Simulation summary

r2SCAN with HSE06 band edges predicts that TiSi$_2$ on top of Ga$_2$AsP(110) (remark: this method failed a lab check: a barrier's change between two contacts on one III–V crystal; this method failed a lab check: a barrier's change between two nitrides or other such compounds on Si or Ge) has an n-type SBH of 1.01 eV and a p-type SBH of 0.80 eV.
r2SCAN predicts that Sc$_3$Si$_5$(11$\bar{2}$0)/Si(001) interface with Sn substituted for Si (1.12×10¹⁴/cm²) (remark: an idealized interface; this method failed its lab check) has an electron Schottky barrier height of 0.12 eV and a Schottky barrier height to p-type material, φ$_{Bp}$ of 0.65 eV.
r2SCAN with HSE06 band edges predicts that Cd on top of AlN(0001) (remark: this method failed its lab check) has an n-type SBH of 2.11 eV and a p-type SBH of 3.49 eV.
r2SCAN with HSE06 band edges gives Au$_5$Sn on top of Ge(110) (remark: this method failed its lab check) an n-type SBH of 0.67 eV and a p-type SBH of -0.02 eV.